DFT results

Q: What does r2SCAN+rVV10 give for the 119Sn Mössbauer spectrum of BaSn2P2 (space group P42mc)?
A: The average Mössbauer isomer shift (IS) referenced to CaSnO3 or SnO2 is 1.84 mm/s.

Task: estimate the r²SCAN result for Sn-119 Moessbauer spectrometry of La2RhSn6 (space group Amm2).
Answer: average Mössbauer isomer shift (IS) referenced to CaSnO3 or SnO2 2.06 mm/s

Q: What does r²SCAN give for Sn-119 Moessbauer spectrometry of SrSn4 (space group Cmcm)?
A: The average Mössbauer isomer shift (IS) referenced to CaSnO3 or SnO2 is 2.52 mm/s.

Task: estimate the r²SCAN result for the 119Sn Mössbauer spectrum of YPd12Sn3 (space group P4/mmm).
Answer: average Mössbauer isomer shift (IS) referenced to CaSnO3 or SnO2 1.73 mm/s

Q: What does r²SCAN give for Sn-119 Moessbauer spectrometry of ordered Nb3Sn0.75Ge0.25 (space group Pmmm)?
A: The average Mössbauer isomer shift (IS) referenced to CaSnO3 or SnO2 is 1.40 mm/s.

Q: What does r²SCAN give for Sn-119 Moessbauer spectrometry of Ca6Ni2Sn (space group Immm)?
A: The average Mössbauer isomer shift (IS) referenced to CaSnO3 or SnO2 is 1.91 mm/s.

Task: estimate the r²SCAN result for the 119Sn Mössbauer spectrum of Sr2Mg4InSn3 (space group P-4m2).
Answer: average Mössbauer isomer shift (IS) referenced to CaSnO3 or SnO2 1.90 mm/s

Q: What does r²SCAN give for Sn-119 Moessbauer spectrometry of Sn3SbF9 (space group Pbcm)?
A: The average Mössbauer isomer shift (IS) referenced to CaSnO3 or SnO2 is 3.53 mm/s.

Q: What does r²SCAN give for Sn-119 Moessbauer spectrometry of Sr2RhPdSn4 (space group Amm2)?
A: The average Mössbauer isomer shift (IS) referenced to CaSnO3 or SnO2 is 2.03 mm/s.

Task: estimate the r²SCAN result for Sn-119 Moessbauer spectrometry of YFeSn2 (space group P-1).
Answer: average Mössbauer isomer shift (IS) referenced to CaSnO3 or SnO2 1.88 mm/s

Q: What does r²SCAN give for Sn-119 Moessbauer spectrometry of Mg2Ir3PtSn4 (space group P-4m2)?
A: The average Mössbauer isomer shift (IS) referenced to CaSnO3 or SnO2 is 1.50 mm/s.

Task: estimate the r2SCAN+rVV10 result for the 119Sn Mössbauer spectrum of BiSn5Te4 (space group I4/mmm).
Answer: average Mössbauer isomer shift (IS) referenced to CaSnO3 or SnO2 3.28 mm/s